DFT results

MoO2(acetylacetonate)2 adsorbed on Mo(110) with an O precoverage of 4.6 nm⁻² (1.75 nm² cell, acac: acetylacetonate) was studied in rev-vdW-DF2, where its shortest Mo_ads–Mo_surf distance equals 2.59 angstrom, its shortest C–Mo bond length between adsorbate and surface equals 2.26 angstrom, its shortest H–Mo bond length between adsorbate and surface equals 2.16 angstrom, its shortest O–Mo bond length between adsorbate and surface equals 2.03 angstrom, its d_max(C-C) within the adsorbate equals 1.53 angstrom and its largest Mo-O bond length inside the adsorbate equals 2.17 angstrom.